Calculations on Rh5Ni3 (Cmm2, orthorhombic) with PET-OMat-S (machine-learned potential) yield a bulk modulus of 219 GPa. Calculations on PtPdNi2 (P4mm) with EAM (force field) yield a bulk modulus of 190 GPa. Calculations on ZrNbB4 (P6/mmm, hexagonal) (constrained to the TiNbB4 lattice) with PET-OMAD-S (machine-learned potential) yield a bulk modulus of 336 GPa. Calculations on WMo3N4 (P-6m2, hexagonal) with PBEsol yield a bulk modulus of 384 GPa. With PET-OMat-S (machine-learned potential), we obtain for InGaAsBi (Pmm2, orthorhombic) a bulk modulus of 40 GPa. With PET-OMat-S (machine-learned potential), we obtain for HfWNbC3 (P3m1, trigonal) a bulk modulus of 286 GPa. With LAK, we obtain for rock-salt TiC (Fm-3m, cubic) a bulk modulus of 258 GPa. When it is measured, the bulk modulus is 240 GPa. With PBE, we obtain for InBPAs (P-4m2, tetragonal) a bulk modulus of 83 GPa. Calculations on MoGeC2 (P3m1, trigonal) with PET-OMAD-S (machine-learned potential) yield a bulk modulus of 200 GPa. Calculations on ScSn3Ge4 (Pm-3m, cubic) with MACE-MPA-0 (machine-learned potential) yield a bulk modulus of 59 GPa. Calculations on WReO6 (P4/mmm, tetragonal) with PET-MAD-S 1.6 (machine-learned potential) yield a bulk modulus of 240 GPa. With SevenNet-0 (machine-learned potential), we obtain for ZnSnO3 (C2/m, monoclinic) a bulk modulus of 115 GPa. With Stillinger-Weber (force field), we obtain for wurtzite ZnTe (P63mc, hexagonal) a bulk modulus of 51 GPa. In the lab, ZnTe (cubic ZnS type, F-43m) shows a bulk modulus of 51 GPa (mean cation polyhedral modulus, equals crystal's by symmetry). Calculations on CsNaPb2F6 (R3, rhombohedral) with SevenNet-0 (machine-learned potential) yield a bulk modulus of 31 GPa. Calculations on B6N5P (Cm, monoclinic) with GFN1-xTB (tight binding) yield a bulk modulus of 317 GPa. Calculations on RuAl2 (P4/mmm, tetragonal) with revPBE yield a bulk modulus of 128 GPa. With PBE, we obtain for face-centered cubic Al a bulk modulus of 79 GPa. In the lab, it shows a bulk modulus of 75.2 GPa (isothermal). Calculations on LiInTe2 (Fd-3m, cubic) with MACE-MPA-0 (machine-learned potential) yield a bulk modulus of 30 GPa. With PET-OMat-S (machine-learned potential), we obtain for Cu2BiS3 (P21/c) a bulk modulus of 51 GPa. With SevenNet-0 (machine-learned potential), we obtain for VZr7N8 (P-3m1, trigonal) a bulk modulus of 233 GPa. Calculations on In2GaAlS6 (P-6m2) with r2SCAN yield a bulk modulus of 85 GPa. Calculations on ZnBi2SnO6 (R3, rhombohedral) with SevenNet-0 (machine-learned potential) yield a bulk modulus of 84 GPa. With MACE-MPA-0 (machine-learned potential), we obtain for LiCu3In2 (P63/mmc, hexagonal) a bulk modulus of 54 GPa. Calculations on tsumoite (BiTe) with PBE+D3 yield a bulk modulus of 36 GPa.